First-principles data

At the PBEsol on r²SCAN+rVV10 geometries level, a tetragonal PbTiO$_{3}$(001) thin film (space group P4mm) with platinum (001) top and bottom electrodes shorted together (N = 17 cation planes, PbO-terminated, fcc Pt with the film's in-plane lattice constant, sharp-interface single-domain model, Ba on all terminal cation sites of the top interface) (remark: not checked against measurements) shows an energy asymmetry between the polar states, E(P$_{up}$) − E(P$_{down}$) of 0.05 J m⁻². At the PBEsol on r²SCAN+rVV10 geometries level, a shorted capacitor of wurtzite Al0.67Sc0.33N (0001) between Ti-ended TiN(111) electrodes (8 cation planes thick, ordered alloy with zigzag chains of the rarer cation, rock-salt TiN strained to fit the film, single domain, with Ga in place of all the outermost cations at its top interface) (remark: not checked against measurements; the electrode is strained by up to 5.6%; an interface reacted) shows an energy asymmetry between the polar states, E(P$_{up}$) − E(P$_{down}$) of -1.46 J m⁻². According to RPBE on r²SCAN+rVV10 geometries, a shorted FeCAP made of (001)-oriented Pca21 Hf$_{0.5}$Zr$_{0.5}$O$_{2}$ and (100)-oriented, oxygen-terminated RuO$_{2}$ electrodes (8 cation planes thick, ordered alloy, rutile RuO2 strained to fit the film, abrupt single-domain model, polarization counted from cubic fluorite, with 1/2 O removed and 1/2 F added for each outermost cation at its top interface) (remark: not checked against measurements; an electrode reconstructed; an energy is sensitive to spin) has an energy asymmetry between the polar states, E(P$_{up}$) − E(P$_{down}$) of 0.29 J m⁻². At the spin-polarized r²SCAN+rVV10 on geometries relaxed without spin level, a shorted FeCAP made of (001)-oriented Pca21 Hf$_{0.5}$Zr$_{0.5}$O$_{2}$ and (111)-oriented, titanium-terminated TiN electrodes (8 cation planes thick, ordered alloy, rock-salt TiN strained to fit the film, abrupt single-domain model, polarization counted from cubic fluorite, with 1/2 O removed and 1/2 N added for each outermost cation at its top interface) (remark: not checked against measurements) shows an energy asymmetry between the polar states, E(P$_{up}$) − E(P$_{down}$) of -0.13 J m⁻². According to spin-polarized r²SCAN+rVV10 on geometries relaxed without spin, a RuAl(110)/FE-Hf$_{0.5}$Zr$_{0.5}$O$_{2}$(001) (Pca2_1)/RuAl(110) junction at zero bias (short circuit) (8 cation planes thick, ordered alloy, CsCl-type RuAl strained to fit the film, abrupt single-domain model, polarization counted from cubic fluorite, with 1/2 O added for each outermost cation at its top interface) (remark: not checked against measurements) has an energy asymmetry between the polar states, E(P$_{up}$) − E(P$_{down}$) of -0.24 J m⁻².